DFT results

LuGe2 (space group Cmcm) was studied in r2SCAN + SOC (remark: not checked against measurements), where its product of bulk resistivity and electron mean free path for current along a, with constant mean free path equals 12.3 ×10⁻¹⁶ Ω m², its resistivity–mean free path product for transport along b, constant-λ approximation equals 23.1 ×10⁻¹⁶ Ω m², its ρ₀λ product along c (constant mean free path approximation) equals 9.50 ×10⁻¹⁶ Ω m² and its orientation-averaged ρ₀λ figure of merit in the constant-mean-free-path approximation equals 13.0 ×10⁻¹⁶ Ω m².
Within LAK, half-Heusler ZrNiBi (cell and coordinates from the r²SCAN meta-GGA) is found to have a product of bulk resistivity and electron mean free path, ρ₀λ, for constant mean free path of 12.9 ×10⁻¹⁶ Ω m².
Within LAK, D024 HfPd3 (space group P63/mmc) (cell and coordinates from the r²SCAN meta-GGA) is found to have a product of bulk resistivity and electron mean free path for current along a, with constant mean free path of 43.3 ×10⁻¹⁶ Ω m², a ρ₀λ product along c (constant mean free path approximation) of 25.7 ×10⁻¹⁶ Ω m² and a resistivity × mean free path (constant MFP, based on direction-averaged conductivity) of 35.3 ×10⁻¹⁶ Ω m².
Within HSE, V (space group Im-3m) (remark: not checked against measurements; this method has a lower state, which isn't used) is found to have a product of bulk resistivity and electron mean free path, ρ₀λ, for constant mean free path of 3.59 ×10⁻¹⁶ Ω m².
LuRh (space group Pm-3m) (cell and coordinates from the r²SCAN meta-GGA) was studied in r2SCAN + SOC, where its product of bulk resistivity and electron mean free path, ρ₀λ, for constant mean free path equals 17.0 ×10⁻¹⁶ Ω m².
Within r²SCAN, Cs5Hg19 (space group I4/m) (r2SCAN structure) is found to have a product of bulk resistivity and electron mean free path for current along a, with constant mean free path of 38.0 ×10⁻¹⁶ Ω m², a ρ₀λ product along c (constant mean free path approximation) of 72.1 ×10⁻¹⁶ Ω m² and a resistivity × mean free path (constant MFP, based on direction-averaged conductivity) of 45.1 ×10⁻¹⁶ Ω m².
L12 PdCu3 was studied in r²SCAN (remark: not checked against measurements), where its product of bulk resistivity and electron mean free path, ρ₀λ, for constant mean free path equals 8.09 ×10⁻¹⁶ Ω m².
SrPtGe3 (space group I4mm) (cell and coordinates from the r²SCAN meta-GGA) was studied in LAK, where its product of bulk resistivity and electron mean free path for current along a, with constant mean free path equals 16.3 ×10⁻¹⁶ Ω m², its ρ₀λ product along c (constant mean free path approximation) equals 20.1 ×10⁻¹⁶ Ω m² and its resistivity × mean free path (constant MFP, based on direction-averaged conductivity) equals 17.4 ×10⁻¹⁶ Ω m².